Simulation summary

r2SCAN+rVV10 run on Si0.5Ge0.5(100)-(2×1), with one H on each dimer atom, etch step (*Si)2(*SiH)GeF + HF(g) + H2O(g) → (*Si)2GeF2 + *SiH2 + H2O(g) (HF breaking the Ge-Si dimer bond, with H2O as the proton's relay), at a site where one Ge atom starts bonded to F at 1.76, Si at 2.40, Si at 2.41, Si at 2.45 Å, 1.22 nm² cell (remark: one random arrangement of the alloy) finished: lower bound for the TS imaginary mode (magnitude) = 189 cm^-1
r2SCAN+rVV10 run on (101) surface of α-cristobalite SiO2 with a single-silanol density of 4.9 nm⁻², etch step (*O)3Si(SH) + HCl(g) → (*O)2SiCl(SH) + *OH (HCl breaking the Si-O back bond), cell area 1.63 nm² (remark: so low a frequency is only rough) finished: lower-bound value of the transition structure's imaginary frequency = 105 cm^-1
r2SCAN+rVV10 run on H-terminated Si(100)-(2×1), one H per dimer atom, etch step (*Si)2(*SiH)Si(OH) + H2O(g) + H2O(g) → (*Si)2Si(OH)2 + *SiH2 + H2O(g) (H2O breaking the Si-Si dimer bond, with a second H2O as the proton's relay), 1.18 nm² supercell finished: lower bound for the TS imaginary mode (magnitude) = 166 cm^-1